Computed values

DD-PBE0 on HSE06 geometries predicts that a F–Ge defect pair (F_i–Ge_Ga) in α-GaN (charge +1, spin 1/2, about C1 symmetry, nucleus: Ga with 4 N at 1.94 to 1.96 Å, 1.95 Å from the atom with the most spin) (remark: this charge is never the stable one; the isotropic part lacks core polarization) has a gallium-69 contact hyperfine constant of -67.7 MHz and an anisotropic part (A∥ − a_iso)/2 of the ⁶⁹Ga hyperfine interaction of -1.62 MHz.
DD-PBE0 on HSE06 geometries predicts that a Be–Be defect pair (Be_Ga–Be_Ga) in β-Ga2O3 (charge -1, spin 1/2, on the Ga site with 4 O at a mean 1.84 Å and the Ga site with 4 O at a mean 1.84 Å, about Cs symmetry, nucleus: Ga with 4 O at 1.83 to 1.87 Å, 3.45 Å from the atom with the most spin, mean of 2 alike) (remark: the isotropic part lacks core polarization) has a gallium-69 contact hyperfine constant of -7.04 MHz and an anisotropic part (A∥ − a_iso)/2 of the ⁶⁹Ga hyperfine interaction of 0.43 MHz.